Computed values

* YPt2Si2 (P4/nmm), (001) surface, ending in Y over Pt: r²SCAN WF 2.89 eV
* Zr8C2N3 (001) (C2/m), 2 Zr termination above C2N: r²SCAN WF 2.93 eV
* barium platinum phosphide BaPtP (P2_13), (110) surface, Ba termination above BaPtP: r²SCAN WF 1.85 eV
* calcium platinum silicide Ca10Pt7Si3 (P6_3/mcm), (10-11) surface, a half layer of Pt termination above Si, Ca, CaPt, Ca, Ca, Ca, Pt, PtSi, Pt, Ca, Ca, Ca, CaPt, Ca, Si, 2 Pt and Si: r²SCAN WF 3.10 eV
* intermetallic Ba2Pt2Ag (001) (Immm), Ba termination above Pt2Ag: r²SCAN WF 1.90 eV
* HfNbCoSi2 (C2/m), (100) surface, ending in Hf over Si: r²SCAN WF 3.81 eV
* intermetallic La2Cu2In (110) (P4/mbm), La termination above 2 In: r²SCAN WF 3.12 eV
* scandium zirconium nitride Sc6Zr2N (C2/c), (110) surface, a half layer of Sc termination above Sc2N: r²SCAN WF 2.95 eV
* intermetallic YTi2Al4 (110) (I4/mmm), YAl2 termination above Al: r²SCAN WF 3.92 eV
* intermetallic ScRuPdGa (110) (F-43m), ScRuPdGa termination above ScRuPdGa: r²SCAN WF 4.11 eV
* LaRh3Ga2 (P6/mmm), (11-21) surface, ending in Rh over LaRh2Ga2: r²SCAN WF 4.26 eV
* intermetallic Nd2Ni2In (100) (P4/mbm), a half layer of In termination above Ni: r²SCAN WF 3.68 eV
* potassium molybdenum sulfide KMo6S8 (R-3), (01-12) surface, a half layer of S termination above Mo: r²SCAN WF 5.14 eV
* A15 Nb3Bi (100), Nb2Bi termination above Nb: r²SCAN WF 3.92 eV
* tungsten nickel boride W2NiB2 (Immm), (112) surface, B termination above W: r²SCAN WF 5.01 eV
* lanthanum rhodium phosphide LaRhP (I4_1md), (001) surface, Rh termination above P: r²SCAN WF 4.41 eV
* η-Zr4Pd2O (110), Zr2Pd termination above ZrO: r²SCAN WF 3.61 eV
* tetragonal LaC2 (001) (I4/mmm), C termination above La: r²SCAN WF 3.89 eV
* intermetallic Tb4PtGa12 (111) (Im-3m), Pt termination above 3 Ga: r²SCAN WF 4.33 eV
* intermetallic FeNiAl2 (100) (P4/mmm), NiAl termination above FeAl: r²SCAN WF 4.77 eV
* Fe5CoGe6 (P2/m), (100) surface, ending in half a plane of Fe over FeGe3: r²SCAN WF 4.13 eV
* iron nitride Fe3N (C222_1), (010) surface, N termination above 2 Fe: r²SCAN WF 4.18 eV
* MgPdO3 (R3c), (10-14) surface, ending in half a plane of O over O and Mg: r²SCAN WF 6.42 eV
* intermetallic GdCd2 (0001) (P6/mmm), 2 Cd termination above Gd: r²SCAN WF 4.04 eV